Calculated properties

1. ordered AlIn₀.₅Ga₀.₅O₃ [R3]: PBE mixing enthalpy with respect to R3 In₃GaO₆ and R3 Al₃GaO₆ 34.78 meV/atom